* a-SiO2 with 4.1 OH/nm², etch step (*O)2SiF2 + H2O(g) → (*O)SiF2(OH) + *OH (H2O breaking the Si-O back bond; once the site has reacted with 1 HF), initial bond lengths at one Si site: Si–F 1.57 and 1.58 Å, Si–O 1.59 and 1.61 Å, cell area 1.45 nm²: transition-state theory on RPBE//r2SCAN+rVV10 (remark: r2SCAN+rVV10 missed its lab check on barriers; one patch of a glass that a learned potential made; one site of one small amorphous model; the surface is metastable, as it has a lower form) log10 of the rate of crossing the barrier in s⁻¹ (from the gas at 1 Torr, per free site, 25 °C) -16.3, log10 of the rate of crossing the barrier in s⁻¹ (from the gas at 1 Torr, per free site, 250 °C) -8.6, log10 of the rate of crossing the barrier in s⁻¹ (from the gas at 1 Torr, per free site, 600 °C) -4.3, log10 of the rate constant of crossing the barrier in s⁻¹ (from the adsorbed state, 25 °C) -10.2, log10 of the rate constant of crossing the barrier in s⁻¹ (from the adsorbed state, 250 °C) -0.7, log10 of the rate constant of crossing the barrier in s⁻¹ (from the adsorbed state, 600 °C) 4.4
* Cl-terminated Ge(111), reaction GeH2(g) + Cl* → GeH2Cl* (insertion in a surface bond) at a surface Ge atom, lateral cell area of 1.25 nm²: transition-state theory on RPBE//r2SCAN+rVV10 (remark: not checked against measurements; other bonds change too; the saddle may be that of another motion) log10 of the rate of crossing the barrier in s⁻¹ (from the gas at 1 Torr, per free site, 300 °C) -2.5, log10 of the rate of crossing the barrier in s⁻¹ (from the gas at 1 Torr, per free site, 400 °C) -1.9, log10 of the rate of crossing the barrier in s⁻¹ (from the gas at 1 Torr, per free site, 500 °C) -1.5
* uncovered Si0.5Ge0.5(001) growth surface with 2×1 surface symmetry, reaction Si2H6(g) → Si2H5* + H* (dissociative adsorption) at the two atoms of one dimer (bare Si and bare Si), lateral cell area of 2.46 nm²: transition-state theory on r2SCAN+rVV10 (remark: this method missed its lab check on barriers; one random arrangement of the alloy) log10 of the rate of crossing the barrier in s⁻¹ (from the gas at 1 Torr, per free site, 400 °C) 3.8, log10 of the rate of crossing the barrier in s⁻¹ (from the gas at 1 Torr, per free site, 600 °C) 3.4, log10 of the rate of crossing the barrier in s⁻¹ (from the gas at 1 Torr, per free site, 800 °C) 3.1, log10 of the rate of crossing the barrier in s⁻¹ (from the gas at 1 Torr, per free site, 1000 °C) 2.9, log10 of the rate constant of crossing the barrier in s⁻¹ (from the adsorbed state, 400 °C) 10.0, log10 of the rate constant of crossing the barrier in s⁻¹ (from the adsorbed state, 600 °C) 10.5
* Si(100)-(2×1), with one Cl on each dimer atom, etch step (*Si)2(*SiCl)SiCl + Br2(g) → (*Si)2SiBrCl + *SiBrCl (Br2 breaking the Si-Si dimer bond), 1.18 nm² cell: transition-state theory on HSE06-D3(BJ)//r2SCAN+rVV10 (remark: r2SCAN+rVV10 missed its lab check on barriers; a lower path may exist) log10 of the rate of crossing the barrier in s⁻¹ (from the gas at 1 Torr, per free site, 25 °C) -7.2, log10 of the rate of crossing the barrier in s⁻¹ (from the gas at 1 Torr, per free site, 250 °C) -3.2, log10 of the rate of crossing the barrier in s⁻¹ (from the gas at 1 Torr, per free site, 600 °C) -1.0, log10 of the rate constant of crossing the barrier in s⁻¹ (from the adsorbed state, 25 °C) -0.7, log10 of the rate constant of crossing the barrier in s⁻¹ (from the adsorbed state, 250 °C) 4.8, log10 of the rate constant of crossing the barrier in s⁻¹ (from the adsorbed state, 600 °C) 7.7
* F/H-terminated GaN(10-10) (one F per surface Ga, one H per surface N), etch step *NH + HF(g) → F (on 1 Ga) + *NH-H (HF splitting its H-F bond), 0.99 nm² slab model: transition-state theory on RPBE//r2SCAN+rVV10 (remark: not checked against measurements) log10 of the rate of crossing the barrier in s⁻¹ (from the gas at 1 Torr, per free site, 25 °C) -25.8, log10 of the rate of crossing the barrier in s⁻¹ (from the gas at 1 Torr, per free site, 250 °C) -13.7, log10 of the rate of crossing the barrier in s⁻¹ (from the gas at 1 Torr, per free site, 600 °C) -7.2, log10 of the rate constant of crossing the barrier in s⁻¹ (from the adsorbed state, 25 °C) -18.3
* stepped H-terminated 4H-SiC(000-1) surface with bilayer-high steps, reaction SiHCl(g) + H* → SiH2Cl* (insertion in a surface bond) at a surface Si atom at a step's edge, lateral cell area of 2.62 nm²: transition-state theory on rev-vdW-DF2//r2SCAN+rVV10 (remark: not checked against measurements) log10 of the rate of crossing the barrier in s⁻¹ (from the gas at 1 Torr, per free site, 1100 °C) 2.8, log10 of the rate of crossing the barrier in s⁻¹ (from the gas at 1 Torr, per free site, 1350 °C) 2.7, log10 of the rate of crossing the barrier in s⁻¹ (from the gas at 1 Torr, per free site, 1600 °C) 2.7, log10 of the rate constant of crossing the barrier in s⁻¹ (from the adsorbed state, 1100 °C) 10.5, log10 of the rate constant of crossing the barrier in s⁻¹ (from the adsorbed state, 1350 °C) 10.8, log10 of the rate constant of crossing the barrier in s⁻¹ (from the adsorbed state, 1600 °C) 11.0
* otherwise H-covered Si(001)-2×1, with one P atom in the nearest like top site that isn't bonded to the site, reaction SiHCl3(g) → SiHCl2* + Cl* (dissociative adsorption) at the two atoms of one dimer (bare Si and bare Si), no H on P, 2.36 nm² cell: transition-state theory on rev-vdW-DF2//r2SCAN+rVV10 (remark: r2SCAN+rVV10 missed its lab check on barriers) log10 of the rate of crossing the barrier in s⁻¹ (from the gas at 1 Torr, per free site, 400 °C) 2.0, log10 of the rate of crossing the barrier in s⁻¹ (from the gas at 1 Torr, per free site, 600 °C) 1.9, log10 of the rate of crossing the barrier in s⁻¹ (from the gas at 1 Torr, per free site, 800 °C) 1.9, log10 of the rate of crossing the barrier in s⁻¹ (from the gas at 1 Torr, per free site, 1000 °C) 1.9, log10 of the rate constant of crossing the barrier in s⁻¹ (from the adsorbed state, 400 °C) 10.4, log10 of the rate constant of crossing the barrier in s⁻¹ (from the adsorbed state, 600 °C) 10.7
* adsorbate-free anatase TiO2(101), ligand transfer O* + SOCl2 → O-SOCl* + Cl*, which hands Cl to a top Ti atom (originally bonded to 5 O), A = 1.55 nm² per surface cell: transition-state theory on ωB97M-V//r2SCAN+rVV10 (remark: not checked against measurements) log10 of the rate of crossing the barrier in s⁻¹ (from the gas at 1 Torr, per free site, 150 °C) 1.7, log10 of the rate of crossing the barrier in s⁻¹ (from the gas at 1 Torr, per free site, 250 °C) 1.5, log10 of the rate of crossing the barrier in s⁻¹ (from the gas at 1 Torr, per free site, 350 °C) 1.3, log10 of the rate constant of crossing the barrier in s⁻¹ (from the adsorbed state, 150 °C) 3.8, log10 of the rate constant of crossing the barrier in s⁻¹ (from the adsorbed state, 250 °C) 5.4, log10 of the rate constant of crossing the barrier in s⁻¹ (from the adsorbed state, 350 °C) 6.5